Computed values

* monoclinic HfO2 (P21/c), Si on Hf's site next to a vacancy of O, on the O site with 3 Hf neighbours at a mean 2.08 Å, net spin 0 μB at charge -2 and 1 μB at charge -3, in a metastable form at charge -3: HSE06 hybrid DFT (remark: it has rearranged away from the named sites; one charge is never the lowest (negative U); the host also self-traps holes; such values missed their lab check) luminescence band width at 0 K for capture of a hole by the defect with charge -3 0.46 eV
* adatom of sulfur on the RuAl(110) surface terminated by a mixed aluminum–ruthenium layer, 1.3 S atoms per nm², energetically preferred site: rev-vdW-DF2 perpendicular height of sulfur measured from the outermost atoms of the clean surface 1.67 Å, closest sulfur–ruthenium contact distance 2.29 Å, closest sulfur–aluminum contact distance 2.38 Å, net Bader charge of S -0.73 e
* OH on Br/Mo(321) at an Br precoverage of 6.3 atoms/nm², slab area 1.11 × 10⁻¹⁴ cm² per cell: r2SCAN+rVV10//rev-vdW-DF2 (remark: the same calculation in rev-vdW-DF2 missed its lab check on clean surfaces) formation energy w.r.t. H$_2$O(g) + H$_2$(g) -1.50 eV, adsorption energy difference from the bare surface (positive if weaker) 0.49 eV
* C (No. 227), $\mathrm{Cl_{C}}$ center, N↑ − N↓ equivalent to 1 μB at q = +2 and 2 μB at q = +1: r2SCAN meta-GGA (remark: the spin is unsure; such values missed their lab check) Franck–Condon shift d$_{FC}$ in charge state +2, from the geometry of charge state +1 0.46 eV, electron–phonon coupling strength (Huang–Rhys factor) in charge state +2, from the geometry of charge state +1 6.0, effective phonon energy ħΩ in charge state +2, along the +2/+1 configuration coordinate 76 meV, Franck–Condon shift d$_{FC}$ in charge state +1, from the geometry of charge state +2 0.54 eV, electron–phonon coupling strength (Huang–Rhys factor) in charge state +1, from the geometry of charge state +2 7.5, effective phonon energy ħΩ in charge state +1, along the +2/+1 configuration coordinate 72 meV
* In-Ga-Zn oxide (amorphous, 1:4:1 metal atomic ratio), H atom (neighbours Ga at 1.56 Å (which has 3 O); nearest O at 2.37 and 2.48 Å) at an O vacancy holding two H (charge 0; as two H on metals; the missing O was bonded to 2 Ga and 1 Zn; nearest metals Ga at 1.8 Å, Ga at 2.4 Å, Zn at 2.6 Å, Ga at 3.0 Å and Ga at 3.6 Å): r2SCAN meta-GGA (remark: such values missed their lab check, which had only other elements; a learned potential made the glass; includes a lasting rearrangement of the glass) quadrupolar coupling C_Q(²H) 0.074 MHz, EFG asymmetry parameter η 0.15
* reaction Pt(acac)2(g) + 23 H2O2(g) → Pt(s) + 10 CO2(g) + 30 H2O(g), acac: acetylacetonate: RPBE//rev-vdW-DF2 (remark: this method missed its lab check, putting depositions too far uphill) electronic energy of reaction -73.88 eV, ΔG$_{rxn}$ (200 °C, each gas at 1 bar) -84.86 eV, ΔG$_{rxn}$ (300 °C, each gas at 1 bar) -87.02 eV, ΔG$_{rxn}$ (400 °C, each gas at 1 bar) -89.12 eV
* amorphous In-Ga-O with In:Ga = 2:1, Ga atom (bonded to 5 O; 3.87 Å from the defect) at an O vacancy (charge 0; the missing O was bonded to 4 In; nearest metals In at 1.6 Å, In at 2.2 Å, In at 2.2 Å, In at 2.6 Å and In at 3.6 Å): r2SCAN meta-GGA (remark: not checked against measurements; a learned potential made the glass; with the core hole its sign may differ) initial-state chemical shift of the Ga 1s binding energy from its mean in the defect-free film -0.56 eV, initial-state Ga 1s core-level shift (CLS) from the same atom's binding energy in the pristine structure 0.00 eV
* diamond-cubic Ge, $\mathrm{Ga_{Ge}}$–$\mathrm{S_{Ge}}$ pair, N↑ − N↓ equivalent to 0 μB at q = +1 and 1 μB at q = 0: HSE06 hybrid DFT (remark: depends on the cell's size; such values missed their lab check) emission FWHM at 0 K for electron capture in charge state +1 0.04 eV, luminescence band width at 0 K for capture of a hole by the defect with charge 0 0.06 eV
* cleavage of the Ge–Si bond by aqueous HF$_2$⁻ in the Ge(SiH$_3$)(OH)F-SiH$_3$ cluster model of SiGe, extra explicit waters: 3, etchant: 1 M, mechanism: associative, path: alternative to the lowest found: ωB97M-V/SMD//B3LYP-D4 (remark: this method missed its lab check; rough, as a constrained structure stands in for a saddle; ωB97M-V's barriers for Ge and SiGe are far above those from measured etch rates) largest free energy barrier at 25 °C measured from the reactants or any preceding minimum 143.7 kJ mol⁻¹
* pristine NiAl(110), ordered monolayer of the thiol C12H26S (R-SH → RS* + ½ H2, R = dodecyl), molecules packed at 4.33 per nm², 1 to a cell: r2SCAN+rVV10 on rev-vdW-DF2 geometries (remark: not checked against measurements) reaction energy per molecule relative to the uncoated surface and gas-phase molecules (negative = favorable) -2.14 eV, work function of the bare surface 4.90 eV
* (0001)-oriented wurtzite AlN between short-circuited titanium-terminated TiN(111) electrodes, 8 cation planes thick, rock-salt TiN strained to fit the film, abrupt single-domain model, with 1 N added for each outermost cation at its top interface, polarized toward the top interface: TASK on r2SCAN+rVV10 geometries (remark: not checked against measurements) out-of-plane electric field E$_{film}$ (negative if opposed to the polarization P) 5.9 MV/cm
* OH–Si(111) with one OH on every atop site, band of the torsion of OH bonded to Si (2 modes per cell) at the reacting site after the step O-H* + HfCl4 → O-HfCl3* + HCl, computational cell 1.2 nm² in area: DFT (PBEsol) (remark: not checked against measurements; an idealized termination; the product may have lower forms) infrared band strength per cell for out-of-plane polarisation 0.0 km/mol
* amorphous Ga-Zn oxide (Ga:Zn = 1:1), Zn atom (bonded to 5 O at 1.98 to 2.35 Å), defect-free, quenched sample 5: LAK on r2SCAN geometries (remark: such values missed their lab check; a learned potential made the glass) ⁶⁷Zn quadrupolar coupling constant C_Q -23.2 MHz
* amorphous-phase In$_2$O$_3$, O atom (neighbours In at 2.10 Å (which has 6 O), In at 2.11 Å (6 O), In at 2.23 Å (6 O), In at 2.32 Å (6 O)), pristine, quenched model 5, 1 eV broadening, energies calibrated against the measured ZnO peak: r2SCAN with half a core hole (remark: such values missed their lab check; a learned potential made the glass) rising-edge energy at 0.25 Mb in the O K-edge absorption spectrum 531.26 eV, intensity-weighted mean energy of the O K-edge absorption (528–548 eV) 538.50 eV, O K-edge NEXAFS peak position (1st of 2) 533.5 eV, O K-edge absorption peak energy (2nd of 2 peaks) 539.0 eV
* BN (F-43m), Sr on B's site: HSE06 hybrid DFT (remark: this charge state isn't settled) distance between Sr and its nearest neighbor N in the +2 charge state 2.01 Å, displacement of Sr from the lattice site in charge state +2 0.07 Å, distance between Sr and its nearest neighbor N in the +1 charge state 1.98 Å, displacement of Sr from the lattice site in charge state +1 0.26 Å, distance between Sr and its nearest neighbor N in the 0 charge state 1.96 Å, displacement of Sr from the lattice site in charge state 0 0.25 Å
* IrCl(CO)$_3$* → IrCl(CO)$_2$* + CO* on NH/Ir(111) (NH precoverage = 5.8 nm⁻²), slab area 1.03 × 10⁻¹⁴ cm² per cell: RPBE//rev-vdW-DF2 (remark: a bond is so stretched that an adsorbate may be little more than its pieces; the layer rearranges into a higher form than its reference, and a lower one may exist) forward barrier E$_a$,fwd, referenced to the adsorbed reactant 0.55 eV
* Pd diffusion along the Σ5 (310)[001] symmetric tilt grain boundary in fcc Cu: r2SCAN meta-GGA (remark: this method missed its lab check) energy change on segregation from the lowest-energy site in bulk Cu (negative if energetically favourable) -0.47 eV
* amorphous GeSe2, reaction Se-Se + HCl → Se-Cl + H-Se of one molecule with one Se-Se bond, at one 2.34 Å bond picked for a low transition state and for a low product, with the attacked Se bonded to 1 Se and 1 Ge, and the leaving Se to 1 Se and 1 Ge at an angle of 101° to the bond: PBE0-D3(BJ) on r2SCAN+rVV10 geometries (remark: barely checked against measurements; a learned potential made the glass; other bonds change too; probably about 0.2 eV too low, to judge by coupled cluster on molecules; the highest of 2 saddles; the attacked bond doesn't fully break; counted from a lower form of the glass) energy of the transition state with respect to the separated reactants (free molecule and glass) 1.09 eV
* 4H-SiC (P63mc), Ge on Si's site next to Ge on Si's site, 4H polytype, charge 0, on the Si site with 4 C at 1.89 to 1.90 Å, atom: C with 2 Si at 1.86 to 1.87 Å and 2 Ge at 1.94 to 1.95 Å, 1.9 Å from the defect: PBEsol ΔSCF on r2SCAN geometries (remark: such values missed their lab check) C 1s XPS chemical shift vs. the equivalent site in the defect-free crystal 0.09 eV, C 1s XPS chemical shift vs. the mean of all carbon sites in the defect-free crystal 0.12 eV
* amorphous In-Zn-O with In:Zn = 1:5, Zn atom (bonded to 4 O at 1.94 to 1.99 Å), defect-free, melt-quenched sample 4: r2SCAN with semicore states (remark: such values missed their lab check; a learned potential made the glass) ⁶⁷Zn quadrupolar coupling constant C_Q 8.9 MHz
* gas-phase protolysis NiCp2 + PH3 → Ni(PH2)Cp + CpH: transition-state theory with Eckart tunneling on r2SCAN-D4//ωB97X-D3(BJ) (remark: the same calculation in ωB97M-V missed its lab check on rates) decadic logarithm of the reaction rate constant in cm³ per molecule per second at 100 °C in the high-pressure limit -27.1, decadic logarithm of the reaction rate constant in cm³ per molecule per second at 200 °C in the high-pressure limit -23.9, decadic logarithm of the reaction rate constant in cm³ per molecule per second at 300 °C in the high-pressure limit -21.9, decadic logarithm of the reaction rate constant in cm³ per molecule per second at 400 °C in the high-pressure limit -20.4
* ordered Hf$_{0.5}$Zr$_{0.5}$O$_2$ (No. 7), $\mathrm{Sc_{Hf}}$–$\mathrm{H_{i}}$ pair, ferroelectric orthorhombic phase with alternating (001) planes of Hf and Zr, q = +1, S = 1/2, near-C1 symmetry: HSE06 hybrid DFT net spin magnetization summed over all H sites 0.00 electrons, net spin magnetization summed over all Hf sites -0.01 electrons, net spin magnetization summed over all O sites 1.04 electrons, net spin magnetization summed over all Sc sites -0.01 electrons, net spin magnetization summed over all Zr sites -0.02 electrons
* alpha-GaN, $\mathrm{B_{Ga}}$–$\mathrm{Be_{i}}$ pair, charge +1, spin 1/2, about Cs symmetry, nucleus: Ga with 4 N at 1.93 to 2.04 Å, 3.25 Å from the atom with the most spin, mean of 2 alike: DD-PBE0 on HSE06 geometries (remark: this charge is never the stable one; the isotropic part lacks core polarization) ⁶⁹Ga isotropic hyperfine coupling 38.3 MHz, anisotropic part (A∥ − a$_{iso}$)/2 of the ⁶⁹Ga hyperfine interaction 1.90 MHz
* bixbyite Y$_2$O$_3$, $\mathrm{Ge_{Y}}$–$\mathrm{H_{i}}$ pair, defect charge 0, at the Y position coordinated by 6 oxygen atoms at 2.28 Å: r2SCAN meta-GGA (remark: such values missed their lab check, which had only other elements) mean initial-state Y 3d binding energy shift of 2 atoms at 3.3 Å from the defect centre, relative to the pristine crystal -0.08 eV, Y 3d binding energy shift relative to defect-free bulk in the initial-state approximation (single atom 3.5 Å from the defect centre) 0.06 eV, Y 3d binding energy shift relative to defect-free bulk in the initial-state approximation (single atom 4.0 Å from the defect centre) 0.05 eV, Y 3d binding energy shift relative to defect-free bulk in the initial-state approximation (single atom 4.1 Å from the defect centre) 0.08 eV, Y 3d binding energy shift relative to defect-free bulk in the initial-state approximation (single atom 4.2 Å from the defect centre) -0.20 eV, Y 3d binding energy shift relative to defect-free bulk in the initial-state approximation (single atom 4.6 Å from the defect centre) 0.17 eV